With r2SCAN, we obtain for Mg7Pd2Ag (No. 156) a volume-normalised absorption cross-section of a small spherical particle in water over 400–700 nm of 24 μm²/μm³ and a volume-normalised absorption cross-section of a small spherical particle in water over 700–1350 nm of 1.6 μm²/μm³.
With r2SCAN, we obtain for HfNiPdZn (No. 216) an occupation n_3d per Zn atom of 10 and an occupied Zn 3d band center relative to the Fermi level of -7.28 eV.
With r2SCAN+rVV10 shifted to the HSE06 gap, we obtain for C5H9CdClN2S3 (No. 2) a refractive index for 589 nm light polarised at an angle of 46° to the a-axis of 1.72, a n (λ = 589 nm, E at 49° to c) of 1.77 and a principal refractive index at 589 nm (35° from b) of 2.03.
With r2SCAN, we obtain for SrIrGa (No. 12) a spectral reflectance R(λ) at 450 nm of 49 %, a spectral reflectance R(λ) at 550 nm of 46 %, a spectral reflectance R(λ) at 633 nm of 43 % and a spectral reflectance R(λ) at 650 nm of 43 %.
With r2SCAN+rVV10 shifted to the HSE06 gap, we obtain for C17H13NO3 (No. 2) a theoretical absorption threshold measured from the band-gap energy of 0.03 eV, a photon energy at which the direct absorption coefficient reaches 10 μm⁻¹ of 2.51 eV, an absorption coefficient at 589 nm from direct transitions of 0.00 per μm and an ideal solar conversion efficiency of a 0.5 micron thick PV cell without phonon-assisted absorption of 10.7 %.
With r2SCAN, we obtain for Y2HfO5 (No. 15) a NN Hf–O separation of 2.08 Å and a NN Y–O separation of 2.17 Å.
With r2SCAN, we obtain for Sc3NiPd2Al3 (P-62m) a worst-axis ρ_0λ of 16.6 ×10⁻¹⁶ Ω m².
With r2SCAN+rVV10, we obtain for C6H7NO3S (No. 29) an occupation n_2p per C atom of 2.9, a centre of gravity of the occupied C 2p states with respect to the top of the valence band of -4.01 eV, an occupation n_1s per H atom of 0.6, a centre of gravity of the occupied H 1s states with respect to the top of the valence band of -5.83 eV, an occupation n_2p per O atom of 4.9 and a centre of gravity of the occupied O 2p states with respect to the top of the valence band of -2.48 eV.
Calculations on TiCuIn2 (P4/mmm) with r2SCAN yield a mean imaginary dielectric constant ε₂ due to interband transitions at wavelengths of 800 to 2500 nm of 24.
With r2SCAN+rVV10, we obtain for RaPb2O2Te (No. 11) an enthalpy of formation of -1.6 eV/atom.
Calculations on Pd15InBi4 (No. 123) with r2SCAN yield a mean imaginary dielectric constant ε₂ due to interband transitions at wavelengths of 800 to 2500 nm of 33.
Calculations on MgAgAu (No. 44) with r2SCAN yield a stiffness matrix element C11 of 95.3 GPa, a stiffness matrix element C12 of 92.1 GPa, a stiffness matrix element C13 of 79.5 GPa, a stiffness matrix element C22 of 98.1 GPa, a stiffness matrix element C23 of 90.5 GPa and a stiffness matrix element C33 of 136 GPa.
With r2SCAN+rVV10, we obtain for SbF5 (No. 15) a NN Sb–F separation of 1.85 Å.
With HSE06, we obtain for C20H12CuN2O4 (No. 15) a theoretical minimum direct band gap of 3.48 eV.
Calculations on La2CuGaS5 (No. 36) with r2SCAN yield a mean La Bader volume of 20.4 Å3, a mean Cu Bader volume of 13.8 Å3, a mean Ga Bader volume of 12.2 Å3 and a mean S Bader volume of 25.8 Å3.
With r2SCAN, we obtain for Mg2Ag8In (No. 44) an ε_2^inter(0.5 eV) of 99, an ε_2^inter(0.75 eV) of 42, an ε_2^inter(1 eV) of 41, an ε_2^inter(1.25 eV) of 25, an ε_2^inter(1.5 eV) of 14 and an ε_2^inter(2 eV) of 5.3.
Calculations on Mg2Cr2O7 (No. 2) with r2SCAN+U yield an effective electron mass along a direction 7° from [010] of 3.0 m₀, an effective mass of conduction electrons along a direction inclined 7° to the reciprocal lattice vector a* of 5.2 m₀ and a m_e* at 10° from c of 10 m₀.
With r2SCAN, we obtain for Mo2Ni5Pt5 (No. 12) a theoretical VBM–CBM gap of 0.0 eV.
With r2SCAN+U, we obtain for Ba3Ti4O9 (C2) a m_e* at 4° from c of 1.9 m₀, a b-axis electron effective mass of 3.3 m₀ and an effective mass of conduction electrons along a direction inclined 4° to the reciprocal lattice vector a* of 24 m₀.
With r2SCAN + spin-orbit coupling, we obtain for K3SbO4 (No. 13) a spin splitting of the valence band of 0.00 meV, a spin-splitting parameter α of the valence band of 0.00 eV Å, a conduction-band spin splitting Δ_c of 0.00 meV and a conduction band spin splitting parameter α_c of 0.00 eV Å.
Calculations on NaHg2TcO4 (I-4m2) with r2SCAN+rVV10 shifted to the HSE06 gap yield a n_⊥c (λ = 589 nm) of 2.25 and a refractive index for 589 nm light polarised parallel to the c-axis of 2.33.
With r2SCAN+rVV10 shifted to the HSE06 gap, we obtain for Cs3NaAg2As2 (Pm) a long-wavelength index of refraction of 2.67, an electronic part of the relative permittivity (ε_el) of 7.12, a refractive index at 589 nm of 3.38, a long-wavelength birefringence of 0.402, a birefringence at a wavelength of 589 nm of 0.739 and a photon energy at which the direct absorption coefficient reaches 1 μm⁻¹ of 1.65 eV.
Calculations on LaMgGa (No. 189) with r2SCAN yield a plasma energy of 1.07 eV, a Fermi-surface rms average of v_F of 2.92 ×10⁵ m/s, a ρ_0 × λ of 135 ×10⁻¹⁶ Ω m², a lowest free-carrier plasma energy of 0.90 eV, an ω_p,max of 1.34 eV and a best-axis ρλ of 88.2 ×10⁻¹⁶ Ω m².
Calculations on BaWF7 (No. 11) with HSE06 yield a magnitude of the largest W magnetic moment within atomic spheres of 0.46 μ_B.